Simulation summary

With PBEsol ΔSCF on r2SCAN geometries, we obtain for the H–vacancy complex (Hᵢ–V_O) in InGaZnO₄ (#10) (Ga and Zn ordered in rows, charge +1, on the O site with 2 Ga at 1.88 to 2.15 Å and 2 Zn at 1.97 Å, atom: Ga with 1 H at 1.77 Å and 4 O at 1.89 to 2.09 Å, 1.8 Å from the defect) (remark: such values missed their lab check, which had only other elements) a Ga 2p BE shift vs. pristine crystal of 0.53 eV.